Simulation summary

With transition-state theory on r2SCAN+rVV10, we obtain for MoO2Cl2 adsorbed on a full inhibitor layer of butyl(dimethylamino)dimethylsilane (bound by SiMe2(nBu)(NMe2) → SiC8H20N* + ½ H2; 2.0 per nm²), less one molecule per cell, on bare molybdenum(110) (lateral cell area: 1.54 nm²) (remark: not checked against measurements; with estimated vibrations) a Arrhenius activation energy of molecular desorption (400 °C) of 4.98 eV, a log10 of the prefactor of molecular desorption in s⁻¹ (400 °C) of 18.2, a log10 of the rate constant of molecular desorption in s⁻¹ (250 °C) of -29.9, a log10 of the rate constant of molecular desorption in s⁻¹ (400 °C) of -19.1 and a log10 of the rate constant of molecular desorption in s⁻¹ (550 °C) of -12.4.
With r2SCAN-D4//ωB97X-D3(BJ), we obtain for the reactant complex of the gas-phase abstraction Ru(EtCp)(dmpd) + H → Ru(cyclo[C(CHCH3)CHCHCHCH])(dmpd) + H2 (doublet; dmpd: 2,4-dimethylpentadienyl) (remark: not checked against measurements) an enthalpy at 298 K relative to the separated reactants of -1.8 kJ/mol.
Calculations on Al3Sc [Pm-3m] (L1_2 structure, uniaxial tension along [100], all other stress components relaxed) with r2SCAN (remark: past the first instability in r2SCAN) yield a transverse strain (along [010], at 15% tensile strain) of -2.0 %, a transverse strain (along [010], at 17.5% tensile strain) of -2.4 %, a transverse strain (along [010], at 20% tensile strain) of -2.6 %, a transverse strain (along [010], at 22.5% tensile strain) of -2.7 %, a transverse strain (along [010], at 25% tensile strain) of -2.9 % and a transverse strain (along [010], at 27.5% tensile strain) of -3.2 %.
Calculations on Na_i in w-AlN (q = +1, n_def = 1 × 10²⁰ cm⁻³, no scattering by free carriers) with PBEsol (partly with r2SCAN force constants) + T-matrix and Boltzmann transport (remark: the same calculation in r2SCAN missed its lab check on dopants that give free carriers; the defect's scattering is probably a little low) yield a lattice thermal conductivity at 300 K (perpendicular to c) of 198 W/(m K) and a lattice thermal conductivity at 300 K (along c) of 176 W/(m K).